Simulation summary

CuAu-ordered InGaP2 [P-4m2] by HSE06@PBE => calculated E<sub>g</sub> (direct) 1.751 eV; vs measured: Ga0.5In0.5P (alloy, F-43m): band gap = 1.9 eV (298 K, direct, random alloy (disordered Ga/In))